r²SCAN run on NbRh6Ga5 in Immm finished: field gradient Vzz (Nb) = -1.00 ×10²¹ V/m², field gradient's asymmetry (Nb) = 0.86, quadrupole coupling size (Nb) = 7.77 MHz, highest NQR line (Nb) = 1.21 MHz